DFT results

Q: What does r²SCAN+rVV10 give for an M-phase (P21/c) ZrO2 (111) film with 5 layers of metal ions and vacuum on both sides (HCl uptake: 3 per 49 Å² per face) (remark: not checked against measurements)?
A: The average bond length of surface Cl bonded to 1 cation is 2.52 angstrom, the average Bader charge of surface Cl bonded to 1 cation is -0.69 e, the average surface M–Cl_2c bond length is 2.71 angstrom, the mean net Bader charge of surface Cl coordinated to 2 metal atoms is -0.69 e, the average surface M–O_3c bond length is 2.11 angstrom and the mean net Bader charge of surface O coordinated to 3 metal atoms is -1.29 e.

Task: estimate the r²SCAN+rVV10 result for a free-standing (001) film of 6 cation layers cut from monoclinic (P21/c) Hf0.5Zr0.5O2 (Hf and Zr in alternate planes, with 1 × (O replaced by 2 Cl) on each face per 27 Å² cell) (remark: not checked against measurements).
Answer: mean bond length of Cl bound to 1 cation (at the face with the higher vacuum level) 2.38 Å, mean Bader charge of Cl bound to 1 cation (at the face with the higher vacuum level) -0.63 e, mean cation–Cl bond length for 2-coordinate Cl on the higher-vacuum-level side 2.64 angstrom, mean Bader charge on Cl atoms coordinated to 2 cations on the higher-vacuum-level face -0.66 e, mean cation–O bond length for 3-coordinate O on the higher-vacuum-level side 2.12 angstrom and mean Bader charge on O atoms coordinated to 3 cations on the higher-vacuum-level face -1.28 e

Task: estimate the r²SCAN+rVV10 result for an M-phase (P21/c) HfO2 (100) film with 6 layers of metal ions and vacuum on both sides (HCl uptake: 2 per 27 Å² per face) (remark: not checked against measurements).
Answer: average bond length of surface Cl bonded to 1 cation 2.39 angstrom, average Bader charge of surface Cl bonded to 1 cation -0.63 e, average surface M–O_4c bond length 2.17 angstrom, mean net Bader charge of surface O coordinated to 4 metal atoms -1.34 e, average M–OH bond length for surface OH coordinated to 2 cations 2.14 angstrom and avg. OH Bader charge (at the surface, bound to 2 cations) -0.66 e